trigonal barium disilicide (space group P3̄m1) (ε_biax = -0.75% in the (0001) plane) was studied in GGA-PBEsol, where its resistivity ρ at 300 K equals 26.2 micro-ohm cm.
Within GGA-PBEsol, V₆RhSi (vanadium rhodium silicide) (space group Pm3̄) (remark: doubtful) is found to have a resistivity ρ at 300 K of 111.5 micro-ohm cm.
Within GGA-PBEsol, ordered Zr₀.₅Hf₀.₅N (space group R3̄m) (at the lattice parameters of YHfN₂) is found to have a resistivity ρ at 300 K of 20.6 micro-ohm cm.
the W-Rh-Cu-Al compound W₂RhCuAl₈ (space group P312) was studied in GGA-PBEsol, where its resistivity ρ at 300 K equals 93.4 micro-ohm cm.
Within GGA-PBEsol, ScPdGaAl4 (space group P4/mmm) is found to have a resistivity ρ at 300 K of 13.2 micro-ohm cm.
Within GGA-PBEsol, TaNb3 (space group P2/m) (on the lattice of TaMo3) is found to have a resistivity ρ at 300 K of 13.3 micro-ohm cm.
the Sc-Ag-Zn compound Sc₂AgZn (space group Cmcm) was studied in r²SCAN, where its resistivity ρ at 300 K equals 34.0 micro-ohm cm.
Within GGA-PBEsol, ordered W₀.₆₂₅Mo₀.₃₇₅ (space group Im3̄m) (at the lattice parameters of Ta₅Mo₃) is found to have a resistivity ρ at 300 K of 7.5 micro-ohm cm.
Within r²SCAN, NbVW2 (space group Fm-3m) is found to have a resistivity ρ at 300 K of 7.4 micro-ohm cm.
Within r²SCAN, the Pt-Al compound PtAl₆ (space group C2/m) is found to have a resistivity ρ at 300 K of 10.2 micro-ohm cm.
Within GGA-PBEsol, GaP2 (space group Pa-3) (on the lattice of SiP2) is found to have a resistivity ρ at 300 K of 18.0 micro-ohm cm.
AgPdO₂ (silver palladium oxide) (space group Pmmm) was studied in r²SCAN, where its resistivity ρ at 300 K equals 42.8 micro-ohm cm.
Nb₂CN (space group P6₃/mmc) was studied in r²SCAN, where its resistivity ρ at 300 K equals 29.6 micro-ohm cm.
the Sc-Hf-Co compound ScHfCo₄ (space group F4̄3m) was studied in GGA-PBEsol, where its resistivity ρ at 300 K equals 35.2 micro-ohm cm.
Within GGA-PBEsol, the Nb-Al compound NbAl₄ (space group R3̄m) is found to have a resistivity ρ at 300 K of 15.5 micro-ohm cm.
MgTi₄InN₂ (magnesium titanium indium nitride) (space group P6̄m2) was studied in GGA-PBEsol, where its resistivity ρ at 300 K equals 57.0 micro-ohm cm.
Within GGA-PBEsol, the Ta-Mo compound TaMo₅ (space group C2/m) is found to have a resistivity ρ at 300 K of 5.1 micro-ohm cm.
the Y-Cu-In compound Y₂Cu₂In (space group Immm) (at the lattice parameters of Y₂Ir₂In) was studied in r²SCAN, where its resistivity ρ at 300 K equals 37.0 micro-ohm cm.
Within r²SCAN, the Y-Cu-In compound YCuIn₅ (space group P4/mmm) is found to have a resistivity ρ at 300 K of 16.1 micro-ohm cm.
Within r²SCAN, CaRu₂GeAs (space group I4mm) is found to have a resistivity ρ at 300 K of 30.4 micro-ohm cm.
Within r²SCAN, the Ta-V compound TaV₂ (space group I4/mmm) (at the lattice parameters of ZrV₂) (remark: doubtful) is found to have a resistivity ρ at 300 K of 72.5 micro-ohm cm.
Within r²SCAN, the Sc-Au-Al compound ScAu₂Al (space group Fm3̄m) (remark: doubtful: two programs disagree under PBEsol) is found to have a resistivity ρ at 300 K of 41.4 micro-ohm cm.
Within GGA-PBEsol, BaCaCu (space group P4/nmm) (on the lattice of BaCaZn) is found to have a resistivity ρ at 300 K of 48.3 micro-ohm cm.
Co₃NiSi₈ (cobalt nickel silicide) (space group Pm3̄m) was studied in GGA-PBEsol, where its resistivity ρ at 300 K equals 8.4 micro-ohm cm.